the gas-phase protolysis Ni(CH2CHCH2)Cp + N2H4 → Ni(CH2CHCH2)(NH2NH) + CpH by ωB97M-V//ωB97X-D3(BJ) => Eckart tunneling factor at the highest transition state (100 °C) 1.2, Eckart tunneling factor at the highest transition state (200 °C) 1.1, Eckart tunneling factor at the highest transition state (300 °C) 1.1, Eckart tunneling factor at the highest transition state (400 °C) 1.1
2×1-reconstructed clean Si(001), reaction GeH4(g) → GeH3* + H* (dissociative adsorption; GeH3 goes to the Ga atom and H to the Si atom) at the two atoms of one dimer (bare Si and bare Ga), 2.36 nm² surface cell by transition-state theory on rev-vdW-DF2//r2SCAN+rVV10 (remark: r2SCAN+rVV10 missed its lab check on barriers) => log10 of the rate of crossing the barrier in s⁻¹ (from the gas at 1 Torr, per free site, 400 °C) 2.8, log10 of the rate of crossing the barrier in s⁻¹ (from the gas at 1 Torr, per free site, 600 °C) 3.1, log10 of the rate of crossing the barrier in s⁻¹ (from the gas at 1 Torr, per free site, 800 °C) 3.4, log10 of the rate of crossing the barrier in s⁻¹ (from the gas at 1 Torr, per free site, 1000 °C) 3.6, log10 of the rate constant of crossing the barrier in s⁻¹ (from the adsorbed state, 400 °C) 9.9, log10 of the rate constant of crossing the barrier in s⁻¹ (from the adsorbed state, 600 °C) 10.6
missing oxygen atom in amorphous In-Zn oxide with an In-to-Zn atomic ratio of 2:1, averaged over samples, Fermi level at EC, chemical potential from ½O₂ by HSE06 (relaxed in HSE06) (remark: a learned potential made the glass; not checked against measurements) => lowest formation energy plus long-range migration barrier (charge +2) 2.44 eV
gaseous Si(iBu)(OMe)3 by PBE0-D3(BJ) => Si-C distance (centre to ligand) 1.857 Å, shortest Si-O distance (centre to ligand) 1.631 Å, longest Si-O distance (centre to ligand) 1.644 Å, intrinsic atomic orbital charge on the central Si 1.68 e, Bader charge on the central Si 3.16 e
monoclinic gallium oxide, copper substituting for gallium, charge 0, spin 1, on the Ga site with 6 O at a mean 2.00 Å, about Cs symmetry, nucleus: Ga with 4 O at 1.83 to 1.87 Å, 3.28 Å from the atom with the most spin by HSE06 (remark: the isotropic part lacks core polarization) => isotropic ⁶⁹Ga hyperfine coupling a -7.26 MHz, axial ⁶⁹Ga hyperfine coupling b (A∥ = a + 2b) 0.46 MHz
hydrogenated a-SiC containing 42 atom % H (Si₄₀C₄₄H₆₀ supercell), one H2 molecule, transition-state geometry, bottleneck of one simulation cell, centered 1.78 Å from the nearest atom of the unperturbed host, shortest guest–host contact 1.68 Å (H···H) by r2SCAN+rVV10 (remark: the glass is a bond-switching model) => Bader charge of the molecule -0.01 e, bond length in the molecule 0.742 Å, largest displacement of an atom of the glass 0.35 Å, strain energy of the glass 0.13 eV
gas-phase reaction RhCp(CO)(thf) → RhCp(CO) + THF, thf: tetrahydrofuran by ωB97M(2)//PBE0-D3(BJ) (remark: not checked against measurements; a ground state's spin is unsure) => bond dissociation enthalpy at 298 K 107.3 kJ/mol
InGaZnO4 (space group P2/m), Hf on In's site next to a vacancy of Ga, Ga and Zn ordered in rows, charge -1, spin 1/2, on the In site with 6 O at a mean 2.19 Å, about C1 symmetry, nucleus: O with 2 Ga at 1.90 to 1.91 Å and 1 Zn at 1.99 Å, 2.61 Å from the atom with the most spin by HSE06 => isotropic ¹⁷O hyperfine coupling a -5.74 MHz, axial ¹⁷O hyperfine coupling b (A∥ = a + 2b) -5.82 MHz, quadrupole coupling eQVzz/h of ¹⁷O 5.03 MHz, field-gradient asymmetry η 0.57, net spin on the atom (in its Voronoi cell) 0.029 electrons, net s spin on the atom (in its PAW sphere) 0.001 electrons
the aqueous equilibrium [Ti(OH)4(H2O)2] + C2H5NO2 ⇌ [Ti(C2H4NO2)(OH)3(H2O)] + 2 H2O, ligand, in any protonation state: acetohydroxamate by ωB97M-V/SMD//B3LYP-D4 with 12 explicit outer waters (remark: not checked against measurements, and ωB97M-V/SMD's mean absolute error on binding constants is 1.8 log units) => log10 of the equilibrium constant at 25 °C 11.5, standard Gibbs energy of reaction at 25 °C -65.8 kJ/mol
4H-SiC:As (P63mc, 1.56% of Si sites, [As] = 7.6×10²⁰ cm⁻³), ordered neutral k-site dopants, 4 C neighbors, undoped-host lattice (r2SCAN), site sym. 3m, w/o SOC by HSE06 on r2SCAN geometries (remark: not checked against measurements; another form is close in energy, and other methods may prefer it) => Fermi level above the conduction band edge 0.275 eV
gaseous ZnMe(OAc), name: (acetato)(methyl)zinc by binary-encounter-Bethe (BEB) theory on Hartree-Fock orbitals with an ωB97M-V threshold (remark: not checked against measurements) => electron-impact ionization rate coefficient (Maxwellian electrons, kT = 2 eV) 1.5e-16 m³/s, electron-impact ionization rate coefficient (Maxwellian electrons, kT = 3 eV) 1.5e-15 m³/s, electron-impact ionization rate coefficient (Maxwellian electrons, kT = 5 eV) 1.1e-14 m³/s, electron-impact ionization rate coefficient (Maxwellian electrons, kT = 10 eV) 6.9e-14 m³/s
unimolecular decomposition SiBrI₃⁻ → I + SiBrI₂⁻ in vacuum by ωB97M-V//ωB97X-D3(BJ) (remark: not checked against measurements) => dissociation energy at 0 K 1.24 eV
gas-phase reaction SiCl3(StBu) → SiCl3(SH) + Me2C=CH2 by transition-state theory on r2SCAN-D4//PBE0-D3(BJ) (remark: not checked against measurements) => log10 of the high-pressure rate constant in s⁻¹ (200 °C) -3.1, log10 of the high-pressure rate constant in s⁻¹ (300 °C) -0.1, log10 of the high-pressure rate constant in s⁻¹ (400 °C) 2.1
monoclinic hafnium oxide, sulfur substituting for oxygen, on O bonded to 3 Hf at 2.08 Å on average, magnetization 0 μB per cell at charge 0 and 1 μB per cell at charge -1 by DD-r2SCAN (remark: from an extrapolated curve; such barriers missed their lab check, and real ones can be far lower) => classical capture barrier from the configuration-coordinate curves (electron capture at charge 0) 0.03 eV, Marcus capture barrier (electron capture at charge 0) 0.05 eV
reaction of HF with SiH₂F–GeH₃ (model compound for SiGe) that cleaves the Si–Ge linkage in aqueous solution, plus 3 explicit H2O, etchant conc. 1 M, proceeding associatively by LC-ωPBE-D3(BJ)/SMD//B3LYP-D4 (remark: this method missed its lab check) => Gibbs energy of the product complex relative to the separated reactants (25 °C) -68.3 kJ/mol
the gas-phase dissociative ionization e⁻ + AuCl3 → AuCl2⁺ + Cl + 2 e⁻ by ωB97M-V//ωB97X-D3(BJ) (remark: not checked against measurements; a ground state's spin is unsure) => thermochemical threshold energy at 0 K 12.13 eV
orthorhombic CuMg₂ (space group Fddd), (010)-oriented top face, current lying in the (010) plane and normal to [100], single-crystalline, specularity p = 0, setting with a < b < c by r2SCAN + a Boltzmann size-effect model (remark: not checked against measurements; its bulk resistivity comes from a calculation that missed its lab check) => thin-film resistivity at 295 K (5 nm thick) 23.3 μΩ cm, thin-film resistivity at 295 K (10 nm thick) 16.3 μΩ cm, thin-film resistivity at 295 K (20 nm thick) 12.1 μΩ cm
amorphous mixed oxide of indium, gallium and zinc in the atomic proportions 4:1:1, In atom (bonded to 5 O at 2.08 to 2.27 Å), quenched, defect-free, sample ID 2 by HSE06 on r2SCAN geometries (remark: such values missed their lab check, which had only other elements; a learned potential made the glass) => quadrupole coupling C_Q of ¹¹⁵In -99 MHz
SiC (polytype 3C, space group F-43m, dopant Sn, Si-site dopant occupancy 3.7%, concentration 1.8×10²¹ cm⁻³), non-SOC calculation, ordered array of neutral impurities, host at its undoped r2SCAN lattice constants by r2SCAN (remark: the same calculation in HSE06 missed its lab check) => calculated change in the band gap on doping (between the host-like band edges) -0.044 eV
single C atom adsorbed on clean AlN(101̄0) by r2SCAN+rVV10 => distance to the nearest N atom (at its lowest site) 1.26 Å, height above the clean surface's outermost atom (at its lowest site) 0.84 Å, Bader charge (at its lowest site) 0.17 e, magnitude of its Hirshfeld spin moment (at its lowest site) 0.50 μB
gallium arsenide, oxygen substituting for arsenic, charge state 0, 1 unpaired spin, O displaced from the lattice site by HSE06 => distance from O to Ga (the 3 nearest Ga among the neighbors of O and of its starting site) 2.01 Å, stretching force constant between O and Ga (the 3 nearest Ga among the neighbors of O and of its starting site) 3.9 eV/Å², distance from O to Ga (the 4th nearest Ga among the neighbors of O and of its starting site) 3.03 Å, stretching force constant between O and Ga (the 4th nearest Ga among the neighbors of O and of its starting site) 0.3 eV/Å²
P42/nmc tetragonal Hf₀.₅Zr₀.₅O₂, Mg on 3.12% of cation sites, compensating O vacancies on 1.56% of O sites, Zr₁₆Hf₁₅MgO₆₃ SQS supercell, one configuration, matched to the polar phase's (001) plane at -1% biaxial strain, own lowest-energy orientation by r2SCAN (remark: not checked against measurements) => shortest edge of the pseudocubic cell 4.999 Å, middle edge of the pseudocubic cell 5.098 Å, longest edge of the pseudocubic cell 5.205 Å
an adlayer of atomic Pt on Si-terminated PtSi(011) (axes b < a < c), 1.58 nm² cell by RPBE//rev-vdW-DF2 (remark: not checked against measurements; the surface itself rearranges; may be far too high, as forms that rebuild the surface were set aside) => mean formation energy per adsorbate (17.7 per nm², against Pt(s)) -0.06 eV
InMe3 adsorbed on bare Ta(110), coverage 0.81 per nm², reacted: split into InCH3 (on Ta) and 2 × CH3 (on Ta), 2 In-C bonds opened by vdW-DF2 (remark: the same calculation in r2SCAN+rVV10 missed its lab check; other products may be lower) => reactive adsorption energy from the gas (negative if exothermic) -2.92 eV
free-standing slab model of the anatase (I41/amd) TiO₂ (100) surface containing 8 cation layers, 2×1 supercell, 7 HF adsorbed on each surface per 72 Å² cell by LDA on r2SCAN+rVV10 geometries (remark: not checked against measurements; these methods wrongly put other TiO2 phases below rutile) => energy relative to the bulk rutile (P42/mnm) phase and free HF at 0 K -390.1 meV per cation, energy of the crystal that it was cut from relative to the bulk rutile (P42/mnm) phase -35.8 meV per cation
silicon, substitutional phosphorus atom by r2SCAN with HSE06 band edges + a hydrogenic model with r2SCAN's band mass (remark: this method missed its lab check) => transition level above valence band (+1/0) 1.11 eV, transition level below conduction band (+1/0) 0.03 eV [experiment: Si (Fd-3m): defect level above the valence band 1.056 eV (for P, donor); Si (diamond, Fd-3m): defect level below the conduction band 0.045 eV (for P, donor)]
hexagonal titanium diboride (space group P6/mmm), titanium vacancy migration, matrix self-diffusion by r2SCAN (remark: not checked against measurements; activation energies built on it missed their lab check) => migration barrier (within the (001) plane) 6.08 eV, upper bound on the migration barrier (in all three dimensions) 8.68 eV
isolated system of one neutral beryllium atom and one neutral iridium atom, lowest electronic state found, classical scattering, repulsive part of the potential, vs. center-of-mass energy by scalar-relativistic CCSD(T) (remark: not checked against measurements) => momentum-transfer cross section (at 100 eV) 2.35 Å², momentum-transfer cross section (at 300 eV) 1.34 Å², momentum-transfer cross section (at 1000 eV) 0.635 Å², momentum-transfer cross section (at 3000 eV) 0.282 Å²
nitrogen incorporated in place of oxygen in an amorphous oxide of In, Ga and Zn in the atomic ratio 1:1:4, site-averaged by HSE06 (remark: a learned potential made the glass; not checked against measurements, and a related check on crystals missed; the RPA puts such levels lower in energy) => transition level below conduction band (+1/-1) 0.80 eV
CuAu-I Ga₀.₅Al₀.₅As, cobalt substituting for aluminum, ordered alloy, chemical potentials referenced to the elemental phases by r2SCAN with HSE06 band edges (remark: not checked against measurements) => formation energy with Fermi level in mid gap 1.72 eV, most stable charge with Fermi level in mid gap -1 e
diamond(111) with one C–H bond at each surface C atom, band of the skeletal bend at Mo bonded to C, Cl and two O (mixed with the Mo-Cl stretch of Cl bonded to Mo; one mode per cell) at the reacting site after the step C-H* + MoO2Cl2 → C-MoO2Cl* + HCl, cell area 0.9 nm² by r2SCAN+rVV10 (remark: the product may have lower forms; less sure, as it couples to atoms that were held) => share of the named motion in the band 79 %
gas-phase reaction AlCl2(NMe2) → AlCl(NMe2) + Cl by ωB97M(2)//PBE0-D3(BJ) (remark: not checked against measurements) => bond dissociation enthalpy at 298 K 494.0 kJ/mol